We ran LAK on r2SCAN geometries on an In atom (bonded to 6 O; 3.70 Å from the defect) at interstitial H (charge -1; as H on metal; nearest metals In at 1.8 Å, Zn at 2.0 Å, Ga at 2.9 Å, Ga at 3.0 Å and Ga at 3.2 Å) in am-InGaZnO4 (remark: such values missed their lab check, which had only other elements; a learned potential made the glass; usually not the lowest form at this charge; includes a lasting rearrangement of the glass) and found that its QCC C_Q for In-115 is -139 MHz.